Calculated properties

Within HSE06, antisite O on the N sublattice in sinoite (Si2N2O) (charge -2, spin 1/2, about C1 symmetry, nucleus: Si with 2 O at 1.71 to 1.75 Å and 2 N at 1.75 to 1.81 Å, 2.83 Å from the atom with the most spin) (remark: this charge is never the stable one) is found to have a net spin within the atom's Voronoi cell of 0.186 electrons, a spin-up minus spin-down s occupation in the atom's PAW sphere of 0.035 electrons, a p-orbital spin population in the atom's PAW sphere of 0.052 electrons and an atomic d spin population ρ_d (PAW sphere) of 0.019 electrons.
Within harmonic transition-state theory on RPBE//rev-vdW-DF2, the reaction HCl* → Cl* + H* on Rh(211) (remark: no saddle, as the path falls straight to the products; a reactant or product has no intact minimum) is found to have a log10 of the reverse rate constant in s⁻¹ at 300 °C, per site at unit coverages of -1.9.
free-standing 2H-WS2 monolayer with Mg at the W site was studied in dielectric-dependent range-separated hybrid r²SCAN (remark: such values missed their lab check), where its transition level ε(2−/−) measured from the VBM equals 2.56 eV, its transition level ε(2−/−) measured down from the CBM equals 0.37 eV and its position of the -1/-2 defect transition level relative to E_vac equals -3.87 eV.
the gas-phase reaction AlH(CH3)I → Al(CH3) + HI was studied in ωB97M(2)//PBE0-D3(BJ) (remark: the same calculation in ωB97M-V missed its lab check), where its enthalpy of reaction at 298 K equals 258.2 kJ mol⁻¹.
Within r²SCAN, a vacancy complexed with substitutional Ga in diamond cubic Si (Fd-3m, No. 227) (in the lowest-energy configuration along its migration path) (remark: this method missed its lab check) is found to have a relaxation volume in charge state 0 of -7.1 Å^3.
An O atom (bonded to 3 Ga at 1.87 to 1.88 Å) in amorphous Ga2O3 (defect-free, quenched sample 2) was studied in LAK on r²SCAN geometries (remark: such values missed their lab check; a learned potential made the glass), where its nuclear quadrupole coupling constant C_Q of ¹⁷O equals 5.42 MHz.
Within HSE06 on r²SCAN geometries, an O atom (bonded to 2 Ga and 1 Zn; 3.50 Å from the defect) at an O vacancy holding two H (charge 0; as two H on metals; the missing O was bonded to 2 Ga and 1 Zn; nearest metals Ga at 1.9 Å, Zn at 2.1 Å, Ga at 2.5 Å, Ga at 3.1 Å and Zn at 3.4 Å) in InGaZnO4 in the amorphous state (remark: such values missed their lab check; a learned potential made the glass) is found to have a nuclear quadrupole coupling constant C_Q of ¹⁷O of 4.38 MHz.
oxygen vacancy with incorporated hydrogen near the interface between amorphous Al2O3 and the amorphous InGaZn4O7 beneath it (0.1 Å into the a-Al2O3 from interface 1) was studied in r²SCAN (remark: one site in one model; not checked against measurements), where its binding energy of H relative to a free H atom (positive if bound), charge state +1 before and after binding equals 3.53 eV.
Sb on N's site in β-Si3N4 (P63/m) (charge +1, spin 1/2, on the N site with 3 Si at a mean 1.74 Å, about Cs symmetry, nucleus: Si with 4 N at 1.70 to 1.84 Å, 4.99 Å from the atom with the most spin) was studied in DD-PBE0 on HSE06 geometries (remark: this charge is never the stable one), where its net spin within the atom's Voronoi cell equals 0.005 electrons.
the aqueous cleavage of the Si-N bond of Si(OH)2-NH in the ring Si(OH)2NH(SiH2NH)3 (a cluster model of silicon nitride) by HF (3 further explicit waters, etchant at 1 mol/L, an alternative to the lowest path found, associative path) was studied in ωB97M-V/C-PCM//B3LYP-D4 (remark: this method missed its lab check; ωB97M-V's Si-N barriers are far below those from measured etch rates), where its maximum Gibbs energy rise from the reactants or any minimum to a later transition state at 25 °C equals 62.9 kJ mol⁻¹.
The reaction 1/2 H2(g) → H(surface) on H-adsorbed Pd(111) (θ = 1.3 H/nm², initially adsorbate-free surface) (surface unit cell of 0.79 nm²) was studied in rev-vdW-DF2//r²SCAN+rVV10 (remark: r2SCAN+rVV10 missed its lab check; its electronic state is in doubt; r2SCAN+rVV10's magnetism here may be an artefact), where its mean ΔE_rxn from zero up to this coverage equals -0.53 eV.
Within LDA on r²SCAN+rVV10 geometries, a free-standing (01-11) film of 6 cation layers cut from hexagonal (P-3m1) La2O3 (indexed on a 3.9 × 3.9 × 6.1 Å cell, 2×1 cell, with 5 H2O taken up on each face per 55 Å² cell) (remark: not checked against measurements) is found to have an energy relative to the bulk hexagonal (P-3m1) phase and free H2O at 0 K of -343.3 meV per cation.
Within r²SCAN-D4/SMD//B3LYP-D4, HF-induced splitting of GeF3-SiH3 (SiGe model cluster) at its Ge–Si bond under aqueous conditions (3 additional explicit water molecules, 1 M etchant, associative mechanism) (remark: this method missed its lab check; the change with temperature is unreliable; ωB97M-V's barriers for Ge and SiGe are far above those from measured etch rates) is found to have a common logarithm of the transition-state theory (TST) rate per bond per second in 1 molar etchant at 80 °C of -10.9.
an O vacancy in amorphous In-Ga-Zn oxide (In:Ga:Zn = 1:3:6) (154-atom sample no. 7, Fermi level at the conduction band minimum, against ½O2) was studied in HSE06 (remark: a learned potential made the glass; not checked against measurements), where its defect formation energy at the lowest-energy site, q = +2 equals 2.85 eV and its defect formation energy at the lowest-energy site, q = 0 equals 2.38 eV.
An O atom (neighbours Zn at 1.98 Å (which has 4 O), In at 2.10 Å (6 O), In at 2.13 Å (6 O), In at 2.51 Å (6 O); H at 2.16 Å; 2.16 Å from the defect) at interstitial H (charge 0; as H on metal; nearest metals Zn at 1.7 Å, In at 2.2 Å, Zn at 2.3 Å, In at 2.6 Å and Zn at 2.9 Å) in amorphous In-Zn mixed oxide with a molar In-to-Zn ratio of 1:1 was studied in LAK on r²SCAN geometries (remark: a learned potential made the glass; the structure isn't a minimum in HSE06; this form is never the stable one in HSE06), where its Fermi contact coupling A_iso of ¹⁷O equals -35.3 MHz, its smallest-magnitude ¹⁷O A-tensor principal component equals -10.8 MHz, its intermediate-magnitude principal value of the ¹⁷O hyperfine tensor equals -11.1 MHz and its ¹⁷O hyperfine coupling A_zz (largest-magnitude principal value) equals -84.1 MHz.
Within B2GP-PLYP-D3(BJ)//ωB97X-D3(BJ), the gas-phase reaction e + AlH3(OH2) → AlH2(OH2) + H⁺ + 2e (remark: not checked against measurements) is found to have a minimum energy thermochemically required for the reaction at 0 K of 17.23 eV.
the isolated neutral Mo–Pb diatomic system (unrestricted formalism, lowest electronic state obtained) was studied in scalar-relativistic r²SCAN, where its ⟨S^2⟩ at 2.6 Å separation equals 6.73.
Within r²SCAN, CeO2 (Fm-3m) (fluorite-type structure, in shear on (111) along [11-2], other stresses relaxed) is found to have a length of the most stretched Ce–O bond at 17.5% shear strain of 2.558 Å.
Cl substituting for O complexed with Cl substituting for O in alpha-Al2O3 (charge +2, atom: Al with 4 O at 1.79 to 1.94 Å and 2 Cl at 2.27 to 2.29 Å, 2.3 Å from the defect) was studied in HSE06 ΔSCF on r²SCAN geometries (remark: such values missed their lab check, which had only other elements), where its Al 2p XPS chemical shift relative to the defect-free host equals 0.65 eV.
Within r²SCAN + SOC + Boltzmann transport with a constant mean free path, monoclinic CoGe (C2/m) (r2SCAN structure, axes b < c < a) (remark: not checked against measurements) is found to have a three-axis-averaged transverse orbital Δρ/ρ(0) at Bℓ = 100 T nm (ℓ the mean free path) of 0.60 %, a three-axis-averaged transverse orbital Δρ/ρ(0) at Bℓ = 1000 T nm (ℓ the mean free path) of 20 %, a three-axis-averaged longitudinal orbital magnetoresistance at Bλ = 100 T·nm of 0.32 % and a three-axis-averaged longitudinal orbital magnetoresistance at Bλ = 1000 T·nm of 11 %.
polar o-ZrO2 with 3.12% of the cations replaced by Pb and 1.56% of the O sites left vacant as compensation (no applied stress, random alloy modelled by one Zr31PbO63 SQS, single-domain, axis convention: 1 the longest axis, 3 parallel to P on the fluorite-referenced branch) was studied in GGA-PBEsol (remark: not checked against measurements), where its 33 component of the piezoelectric stress tensor e equals -1.46 C/m2, its 31 component of the piezoelectric stress tensor e equals -1.56 C/m2, its 32 component of the piezoelectric stress tensor e equals -1.91 C/m2, its 15 component of the piezoelectric stress tensor e equals -0.25 C/m2 and its 24 component of the piezoelectric stress tensor e equals 0.75 C/m2.
Within r²SCAN ΔSCF on r²SCAN+rVV10 geometries, a C atom (in C2H6In; bonded to 3 H and In; one of 2 alike) of reacted InMe3 (split into C2H6In (on Ge and O) and CH3 (on Si)) on Si0.5Ge0.5(100) with Si–OH and Ge–H on every dimer, alternating sides along the dimer row (areal coverage of 0.82 per square nanometer) (remark: not checked against measurements; one random arrangement of the alloy; other products may be lower) is found to have a C 1s binding energy shift with respect to C bound to 3 H and one In in gaseous trimethylindium of -1.43 eV, an initial-state part of the C 1s shift (relative to C bonded to 3 H and In in gaseous InMe3) of 0.24 eV and a final-state (screening) part of the C 1s shift (relative to C bonded to 3 H and In in gaseous InMe3) of -1.67 eV.
Within r²SCAN, heavily arsenic-doped 3C-SiC (F-43m, doping concentration 1.5×10²¹ cm⁻³, 3.12% C-site substitution) (neutral dopants in a periodic supercell, undoped r2SCAN lattice parameters, without SOC) (remark: the same calculation in HSE06 missed its lab check) is found to have a calculated change in E_g on adding as many electrons to the undoped host in jellium of -0.013 eV, a m*_e,opt of the undoped host at matched carrier density with jellium compensation of 0.371 m₀ and an unscreened plasma frequency of the undoped host with the same number of electrons in a jellium background of 2.37 eV.
A C atom (in C8H10O2Ru; bonded to 2 H, C and Ru; one of 2 alike) of the adsorbed product of the step Ru(dmbd)(CO)3 → Ru(dmbd)(CO)2* + CO* (dmbd = 2,3-dimethylbutadiene) on uncovered (110) face of tungsten (areal coverage of 0.88 per square nanometer) was studied in RPBE ΔSCF on r²SCAN+rVV10 geometries (remark: not checked against measurements; the product may have lower forms), where its core-level C 1s binding-energy shift (relative to C bonded to 2 H, C and Ru in gaseous Ru(dmbd)(CO)3, after adding the adsorbate-free surface's work function) equals -1.70 eV.
Within PBEsol on r²SCAN+rVV10 geometries, perovskite CaTiO3 ((001) film clamped to the lattice of LaNiO3, space group P21/m, pseudocubic axes a ≤ b) (remark: not checked against measurements) is found to have a ⟨Z*_aa⟩ of O of -3.14 e, a mean Born charge of oxygen in the b direction of -3.14 e and an average c-axis Born charge of oxygen of -3.14 e.
The band of the bend of OH bonded to Ga (6 modes per cell) on GaN(10-10), with one OH on each top Ga and one H on each top N (1.0 nm² cell) was studied in GGA-PBEsol (remark: not checked against measurements), where its infrared intensity per cell for polarization perpendicular to the surface equals 110 km/mol.
Within PBE0-D3(BJ)//ωB97X-D3(BJ), the gas-phase ligand exchange MoO2Cl2 + Al(N(CH3)2)3 → MoO2(N(CH3)2)Cl + Al(N(CH3)2)2Cl (remark: not checked against measurements) is found to have a ΔH_rxn at 298 K of -75.4 kJ mol⁻¹.
Ag substituting for W in WSi2 (I4/mmm, No. 139) was studied in r²SCAN, where its q_Bader(Ag) equals -0.22 e, its local magnetic moment on Ag equals 0.0 μ_B, its Ω_rel equals 6.1 Å^3, its minimum Ag-Si distance equals 2.67 Å and its minimum Ag-W distance equals 3.22 Å.
a (Al2Ga)≡N• dangling bond near the SiO2/polar Al0.25Ga0.75N interfaces (depth 1.0 Å in the Al0.25Ga0.75N, N-polar (000-1) face against SiO2, interface 2) was studied in r²SCAN (remark: one site in one model; the same calculation in HSE06 failed its lab check on Si and SiC), where its trap energy E_T − E_V for the 0/-1 transition, with respect to the Al0.25Ga0.75N valence band equals 1.27 eV.
Within LAK on r²SCAN geometries, an O atom (bonded to 3 In and 1 Ga; to 2 In and 1 Ga without the defect; 2.60 Å from the defect) at an O vacancy (charge 0; the missing O was bonded to 1 In and 2 Ga; nearest metals In at 1.6 Å, Ga at 1.7 Å, Ga at 2.9 Å, In at 3.1 Å and Zn at 3.4 Å) in amorphous InGaZnO_x (In/Ga/Zn molar ratio 1/2/1) (remark: such values missed their lab check; a learned potential made the glass; includes a lasting rearrangement of the glass) is found to have a nuclear quadrupole coupling constant C_Q of ¹⁷O of -1.94 MHz.
H_i defect in amorphous Ga-Zn oxide, cation ratio Ga:Zn = 1:5 (charge state +1, H forms a hydroxyl on an O with three Zn neighbours (2.01, 2.05, 2.09 Å), nearest other O 1.49 Å from H) was studied in r²SCAN (remark: a learned potential made the glass; this method's wavenumbers just missed their lab check), where its harmonic O–H stretch wavenumber equals 2342 1/cm, its length of the O–H bond equals 1.038 Å and its Bader atomic charge of H equals 0.63 e.
the reaction MoH2Cp2* → MoH2(cyclo[CCHCHCHCH])(Cp)* + H* on Mo(110) precovered with 4.6 H per nm² (1.75 nm² surface supercell) was studied in optB88-vdW//rev-vdW-DF2 (remark: the same calculation in rev-vdW-DF2 missed its lab check on clean surfaces' barriers; the clean surface's value is doubtful), where its transition-state destabilisation relative to the clean surface, both energies referenced to the gas (positive = less stable) equals 0.12 eV.